Computed values

According to r2SCAN+rVV10, the band of the antisymmetric N-H stretch of weakly hydrogen-bonded NH2 bonded to Si (one mode per cell) at the reacting site before the step N-H* + SiHCl3 → N-SiHCl2* + HCl on β-phase Si₃N₄ (0001) surface with areal densities of 6.0 NH₂/nm² and 6.0 NH/nm² (1.5 nm² surface cell) (remark: such values missed their lab check in r2SCAN+rVV10; rough for a hydrogen-bonded group) has an anharmonic frequency (Morse estimate) of 3442 cm⁻¹. According to r2SCAN+rVV10, the band of the O-H stretch of hydrogen-bonded OH bonded to Si (one mode per cell) at the reacting site before the step Al-O-H* + Hf(NMe2)4 → Al-O-Hf(NMe2)3* + HNMe2 (earlier: AlMe3 monomer binds at O-H and loses Me as CH4, then H2O replaces the grafted group's Me with OH, releasing CH4 (twice)) on (101) surface of α-cristobalite SiO₂ with 4.9 Q³ silanols/nm² (1.6 nm² surface cell) (remark: such values missed their lab check in r2SCAN+rVV10; rough for a hydrogen-bonded group) has an anharmonic frequency (Morse estimate) of 2943 cm⁻¹.